1. ScGaO3 (scandium gallium oxide) (space group R3c, rhombohedral): DFT (LDA) conduction-band effective mass 0.49 m0
2. BiSc2F9 (bismuth scandium fluoride) (space group Cmmm, orthorhombic): DFT-PBEsol (remark: without LO-TO splitting) ω_max(Γ) 601 1/cm
3. ordered Sn0.25Ge0.75Te (space group Pm, monoclinic): rev-vdW-DF2 (remark: doubtful: the gap is so narrow that the bands may be crossed or inverted) computed bandgap energy 0.08 eV
4. Fe-Pd-Ni compound FePdNi2 (space group R3m, rhombohedral), -1% strain applied along the [0001] axis: DFT-r2SCAN a-axis lattice constant 2.614 Å, c 24.68 Å, crystal density 9.540 g/cm³, average nearest-neighbor distance 2.501 Å, minimum distance from Pd to its nearest neighbors 2.614 Å, longest Pd–neighbour distance in the first coordination sphere 2.639 Å
5. GdYBi2 (space group R-3m): DFT-r2SCAN (remark: doubtful: it includes the strain energy of another functional's geometry) formation energy from the elements -1.11 eV/atom
6. ordered Ga0.2Al0.8P (space group Imm2, orthorhombic): GFN1-xTB (tight binding) (remark: without LO-TO splitting) ω_max(Γ) 400 1/cm
7. ordered InSe0.5S0.5 (space group R3m, rhombohedral): DFT (LDA) formation energy from the elements -0.53 eV/atom
8. SnGe4SeTe4 (space group Cm): r2SCAN0 (remark: doubtful: the step to a band edge, which was taken from another method's bands, may not hold here) computed direct band gap 1.012 eV